Within DFT (r2SCAN), Ni₂Si (P6̄2m) is found to have a highest phonon energy of 53 meV. Within PBEsol with spin–orbit coupling, In₂AuSrGe (I4mm) is found to have a highest phonon energy of 26 meV. Within DFT (r2SCAN), NbMoNi6 (Pmm2) is found to have a highest phonon energy of 36 meV. Within DFT (r2SCAN), TiTa3C4 (Pm-3m) is found to have a highest phonon energy of 90 meV. Within PBEsol with spin–orbit coupling, Ir₂YSi₂ (I4/mmm) is found to have a highest phonon energy of 62 meV. Within DFT (r2SCAN), L12 Pd₃La (Pm3̄m) is found to have a highest phonon energy of 20 meV. Within DFT (r2SCAN), Nb₂MgB₆ (P6/mmm) is found to have a highest phonon energy of 110 meV. Within PBEsol with spin–orbit coupling, RuHfSb (F4̄3m) is found to have a highest phonon energy of 26 meV. Within DFT (r2SCAN), Al₂PrSi₂ (P3̄m1) is found to have a highest phonon energy of 47 meV. CdPt₂Ca₂ (Immm) was studied in PBEsol with spin–orbit coupling, where its highest phonon energy equals 29 meV. Ni₃SrGe₂ (P6₃/mmc) was studied in DFT (r2SCAN), where its highest phonon energy equals 35 meV. NiAsSe (P2₁3) was studied in DFT (r2SCAN), where its highest phonon energy equals 30 meV.